Simulation summary

* ZnGa3Al12 (P4/mmm): r²SCAN+SOC N(E) within ~0.4 eV of E_F 0.338 states/eV per atom
* alpha-UO3 (P-3m1), (10-10) surface, t_film = 19.5 Å: HSE06 hybrid DFT mean nearest-neighbor separation 2.108 Å, slab thickness d between the centres of the outermost atoms 18.39 Å, closest atom–atom distance 2.017 Å
* W2CrSe4Te2 (P3m1), neutral vacancy on the Se sublattice (site 3 of 4), 36-atom simulation cell, with respect to the elemental phases: PET-OMat-S (machine-learned potential) (remark: doubtful: it includes the strain energy of another functional's geometry) defect formation enthalpy ΔH_f 3.6 eV
* SrLa2Ag (P4mm), (110) surface, t_film = 5.3 Å: GGA-PBEsol surface energy per unit area 0.7 J/m2
* Ba2CN2Br2 (C2/m), (010) surface, t_film = 6.9 Å: HSE06 hybrid DFT surface energy per unit area 0.3 J/m2
* Mg2LaAu4Zn (R-3m), (10-10) surface, t_film = 6.5 Å: GGA-PBEsol N(E) within ~0.2 eV of E_F 0.413 states/eV per atom
* Ag, substitutional Fe, 1 out of 27: GGA-PBEsol (remark: doubtful) N(E) within ~0.4 eV of E_F 0.418 states/eV per atom, net spin magnetic moment per cell 3.419 μB, largest on-site spin moment 3.040 μB
* LaMoCuAl5 (C2): HSE06 hybrid DFT computed electronic band gap 0.0 eV